thermal ALD of HfSi on Si-terminated HfSi(210) (axes b < c < a) from HfCpCl3, then SiH2Cl2, doses: 10 Pa for 2 s then 100 Pa for 10 s, with 5 s purges by a mean-field microkinetic model on rev-vdW-DF2 (worse than guessing on published processes) (remark: this model missed its lab check; the model has no sink for the precursor's carbon, so any that stays limits growth; no growth of HfSi, with solid SiC favoured; that may be false, as this functional puts deposition too far uphill) -> net per-cycle Hf growth at 100 °C 0.00 atoms/nm², net per-cycle Si growth at 100 °C 0.00 atoms/nm², net per-cycle Hf growth at 200 °C 0.00 atoms/nm², net per-cycle Si growth at 200 °C 0.00 atoms/nm², net per-cycle Hf growth at 300 °C 0.00 atoms/nm², net per-cycle Si growth at 300 °C 0.00 atoms/nm²